DFT results

Compound, Space group, Case, Theory, Volume [Å³/atom]
PbCd2SeTe2, Cm, -1.5% uniaxial strain along [010], DFT-PBEsol, 35